harmonic transition-state theory on rev-vdW-DF2 run on H transfer to the surface (Si2H6* → SiH3SiH2* + H*) on the Si-terminated (112) slab of tetragonal MoSi2 with a preadsorbed I layer of 5.6 atoms nm⁻², 1.24 nm² cell (remark: this method missed its lab check on clean surfaces' barriers; the surface itself rearranges; the barrier may be far too high, as the path may not begin at the reactant's lowest pose; the layer rearranges into a higher form than its reference, and a lower one may exist; the search may have missed a lower arrangement of the layer) finished: decadic logarithm of the forward rate coefficient in s⁻¹ at 200 °C = 3.6, decadic logarithm of the forward rate coefficient in s⁻¹ at 300 °C = 4.9, decadic logarithm of the forward rate coefficient in s⁻¹ at 400 °C = 5.8
r²SCAN run on H/Si(111) (initially one H atop each surface Si) with 2.6 × 10¹⁴ cm⁻² of the H replaced by I, recoil ejection of SiI from the surface, kick along the outward normal to the group SiI as a whole, which has 3 Si-Si bonds to the surface and whose Si lies 2.48 Å below the highest atom, 1.15 nm² cell at 0 K (remark: Bader's method divides the host's own bonds unreliably) finished: Bader effective charge of the struck silicon atom before momentum transfer = 0.20 e, pre-recoil average Bader net charge of the silicon atoms bonded to it = 0.04 e
r²SCAN on r²SCAN+rVV10 geometries run on α-cristobalite SiO2(101) slab with single (Q3) silanols at a coverage of 4.9 nm⁻², O atom (in C4H12NO3Si; bonded to O and Si) of the adsorbed product of the step O-SiH2(NHtBu)* + O3 → O-SiH(NHtBu)(OOOH)* (earlier: SiH2(NHtBu)2 binds at O-H and loses NHtBu as tBuNH2), coverage 0.61 per nm² (remark: the product may have lower forms) finished: Bader effective charge of oxygen in the ground state = -0.81 e
r²SCAN+rVV10 run on short-circuited TaC(111)/Al0.75Y0.25N(0001)/TaC(111) capacitor with a wurtzite film and C-terminated electrodes, 8 cation planes thick, ordered alloy with zigzag chains of the rarer cation, rock-salt TaC strained to fit the film, abrupt single-domain model, at the interface that the polarization points away from (remark: not checked against measurements; the electrode is strained by up to 6.2%) finished: areal density of Y(film)–Ta(electrode) contacts = 8.1 per nm², d_min(Y_film–Ta_electrode) = 3.33 Å, average length of interfacial contacts between Y atoms of the film and Ta atoms of the electrode = 3.34 Å
r²SCAN run on titanium diboride (TiB2) [P6/mmm, no. 191], AlB2-type structure, in tension along [2-1-10], other stresses relaxed (remark: past the first instability in r2SCAN) finished: lowest phonon frequency at 20% tensile strain (small-supercell wavevectors, translational modes excluded, negative if imaginary) = 1.49 THz, lowest phonon frequency at 22.5% tensile strain (small-supercell wavevectors, translational modes excluded, negative if imaginary) = -6.10 THz
rev-vdW-DF2//r²SCAN+rVV10 run on (01-12) GaF3 at the fivefold site, reaction Ga* + 3 F* + 3 C2H6(g) → Ga vacancy + Ga(C2H5)3(g) + 3 HF(g) at a top Ga atom (originally bonded to 5 F), 2.01 nm² cell (remark: r2SCAN+rVV10 missed its lab check on which materials etch) finished: energy of the overall reaction per atom removed = 6.72 eV
ωB97M-V//r²SCAN+rVV10 run on hydroxylated α-Al2O3(0001) surface (15.3 bridging OH nm⁻²), reaction O-H* + SiMe3(OEt) → O-SiMe3* + EtOH (first ligand exchange), 1.37 nm² cell (remark: r2SCAN+rVV10 missed its lab check on barriers; the path ends above the lowest product, and the step's own rise may be far lower) finished: energetic span of the reaction path, desorption included (largest rise from any state to a later one) = 2.37 eV
ωB97X-D3(BJ) run on gas-phase reaction Rh(Me-amd)(CO)2 + Cl → Rh(CH3NC(CH2)NCH3)(CO)2 + HCl, Me-amd: N,N'-dimethylacetamidinate finished: Δ_rS(298 K, 1 bar) = 19.7 J/(mol K), zero-point vibrational energy contribution to the heat of reaction = -17.8 kJ mol⁻¹
r²SCAN on HSE06 geometries run on baddeleyite-type hafnium(IV) oxide, oxygen-site bromine (Br_{O}), charge +2, spin 1/2, on the O site with 3 Hf at a mean 2.08 Å, about C1 symmetry, nucleus: Hf with 7 O at 2.04 to 2.30 Å, 2.12 Å from the atom with the most spin (remark: this charge is never the stable one; the isotropic part lacks core polarization) finished: Hf-177 isotropic HFCC = -14.8 MHz, axial part (A∥ − A_iso)/2 of the ¹⁷⁷Hf hyperfine tensor = -0.55 MHz
r²SCAN on HSE06 geometries run on rutile GeO2 [P42/mnm], N on O's site next to N on O's site, charge 0, spin 1, about C2h symmetry, nucleus: Ge with 5 O at 1.86 to 1.92 Å and 1 N at 1.91 Å, 1.91 Å from the atom with the most spin, mean of 4 alike finished: germanium-73 quadrupole coupling constant (QCC) = 32.2 MHz, net spin within the atom's Voronoi cell = -0.008 electrons
r²SCAN run on amorphous GaZnO_x (Ga/Zn = 1/2), Zn atom (bonded to 4 O; 3.77 Å from the defect) at interstitial H (charge +1; as a hydroxyl; nearest metals Zn at 2.3 Å, Zn at 2.4 Å, Ga at 2.5 Å, Zn at 2.8 Å and Zn at 3.0 Å) (remark: not checked against measurements; a learned potential made the glass; without the cell's charged background, about 0.2 eV higher per unit of positive charge; with the core hole its sign may differ) finished: initial-state Zn 1s core-level binding energy shift relative to the Zn average in the defect-free film = 0.05 eV, defect-induced initial-state shift in the Zn 1s binding energy of the same atom = 0.02 eV
LAK on r²SCAN geometries run on amorphous indium gallium zinc oxide with an atomic ratio of In:Ga:Zn = 2:1:1, Ga atom (bonded to 5 O; 3.04 Å from the defect) at an O vacancy holding two H (charge 0; as two H on metals; the missing O was bonded to 3 In; nearest metals In at 1.9 Å, In at 2.1 Å, In at 2.3 Å, In at 3.1 Å and Ga at 3.4 Å) (remark: such values missed their lab check; a learned potential made the glass) finished: ⁷¹Ga quadrupole coupling C_Q (eQV_zz/h) = 16.9 MHz
r²SCAN ΔSCF run on Ga2O3 (amorphous), defect-free, quenched sample 7 (remark: such values missed their lab check; a learned potential made the glass) finished: Δ(ΔBE) vs. crystalline β-Ga2O3 (mean O 1s BE minus mean Ga 2p BE) = -0.09 eV
optB88-vdW//rev-vdW-DF2 run on the reaction Si3H8* → SiH3SiH2* + SiH3* on Si-terminated NbSi2(10-12) precovered with 5.2 I per nm², 1.53 nm² cell (remark: the same calculation in rev-vdW-DF2 missed its lab check on clean surfaces' barriers; an adsorbed state may be short-lived; DFT didn't follow the whole path) finished: activation energy (E_a) relative to the adsorbed reactant state = 1.06 eV
HISS run on indium gallium zinc oxide (InGaZnO4) [P2/m, no. 10], vacancy–tin complex (V_{Zn}–Sn_{Ga}), with its cations ordered, net spin 1 μB at charge +2 and 0 μB at charge +1 (remark: one charge is never the lowest (negative U); such values missed their lab check) finished: E_em for electron capture at q = +2 (vertical, if radiative) = 0.75 eV, vertical excitation energy from the defect level to the CBM, initial charge state +1 = 4.04 eV, vertical hole photoionization energy of the defect in charge state +2 = 3.29 eV
r²SCAN+rVV10 run on single-layer TiOBr2 with the NbOI2-type structure, second-lowest form kept from a search in a 1×2 cell, on the polar form's lattice, space group Pmm2 (remark: not checked against measurements; only roughly relaxed, and may have returned to the polar or another known form) finished: energy relative to the polar phase = 1 meV per 8-atom cell, magnitude of the vacuum-level offset between its two sides = 0.00 V, vertical centre-to-centre distance between the highest and lowest atoms = 3.64 Å
r²SCAN ΔSCF on HSE06 geometries run on N-incorporated SiO2 on the polar surfaces of 4H-SiC, Si atom (bonded to 4 C at 1.79 to 1.96 Å; 1.8 Å from the defect's centre; 1.4 Å into the 4H-SiC from the interface at the C face (000-1) of 4H-SiC) at a C dangling bond (backed by three Si) (charge -1; 0.9 Å into the 4H-SiC from the interface at the C face (000-1) of 4H-SiC) in a stack (remark: atoms' shifts narrowly missed their lab check; one small model of the interface; the frozen core made Si's shifts 12% too large in test molecules) finished: change in the same atom's Si 2p binding energy on introducing the defect = -0.94 eV
RPBE run on transport of a substitutional Mg atom with an accompanying vacancy on the Ru sublattice along the Σ3 (112)[1-10] symmetric tilt grain boundary of CsCl-prototype RuAl (remark: not checked against measurements) finished: segregation energy of the defect from the RuAl lattice interior (negative = trapped at the boundary) = -0.91 eV
HSE06 ΔSCF run on amorphous HfO2 on amorphous Al2O3, O atom (bonded to 2 Al at 1.75 to 1.76 Å and 1 Hf at 2.11 Å; 2.4 Å from the defect's centre; 0.9 Å into the amorphous Al2O3 from the interface) at interstitial H (charge -1; 0.2 Å into the amorphous HfO2 from the interface) in a stack (remark: atoms' shifts narrowly missed their lab check; one small model of the interface; includes a wider rearrangement of the stack) finished: change in the same atom's O 1s binding energy on introducing the defect = -0.57 eV
binary-encounter-Bethe (BEB) theory on G0W0 levels//ωB97X-D3(BJ) run on gaseous AlCl(NHtBu), name: (tert-butylamido)chloroaluminium (remark: not checked against measurements) finished: position of the maximum in the electron ionisation cross-section = 69 eV
r²SCAN run on zincblende BeO with 4.17% Mg cation substitution, stress-free, one quasi-random Be46Mg2O48 cell (remark: not checked against measurements) finished: relative energy (wurtzite phase = 0) = 18.6 meV per formula unit
r²SCAN run on hafnium diboride (HfB2) [P6/mmm, no. 191], V_Hf–F complex, F next to 6 B and 2 Hf (remark: rough, from a coarse k-mesh) finished: Ω_rel = 1.5 Å^3
r²SCAN ΔSCF on r²SCAN+rVV10 geometries run on fluorinated bixbyite Y2O3(111) surface (3.1 bridging F/nm²), Cl atom (bonded to 2 Y of the surface) of reacted SiMe3Cl (split into C3H9Si (on O) and Cl (on Y)), coverage 0.52 per nm² (remark: not checked against measurements; other products may be lower) finished: Cl 2p3/2 binding energy shift relative to Cl bonded to Si in gas-phase trimethylchlorosilane = -2.39 eV, initial-state part of the Cl 2p3/2 shift (relative to Cl bonded to Si in gaseous SiMe3Cl) = -1.02 eV, final-state (screening) part of the Cl 2p3/2 shift (relative to Cl bonded to Si in gaseous SiMe3Cl) = -1.37 eV
PBEsol on HSE06 geometries run on α-gallium mononitride, hydrogen–lithium complex (H_{i}–Li_{Ga}), charge +1, spin 1, about Cs symmetry, nucleus: H with 1 N at 1.02 Å, part of the defect, 2.79 Å from the atom with the most spin finished: isotropic hyperfine constant a of the ¹H nucleus = -0.34 MHz, electron–nuclear dipolar coupling A_dip of ¹H (A∥ = A_iso + 2A_dip) = 0.92 MHz, net spin within the atom's Voronoi cell = 0.002 electrons